Simulation summary

HSE06 hybrid DFT run on HfO2 (Pca2_1), titanium on the hafnium site next to an oxygen vacancy, charge -1, spin 1/2, on the O site with 4 Hf at a mean 2.18 Å, about C1 symmetry, nucleus: Hf with 6 O at 2.05 to 2.22 Å, 3.35 Å from the atom with the most spin, mean of 2 alike (remark: the electron may be partly the host's own) finished: N↑ − N↓ in the atom's Voronoi cell = -0.014 electrons, atomic s spin population ρs (PAW sphere) = -0.001 electrons, d-orbital spin population in the atom's PAW sphere = -0.007 electrons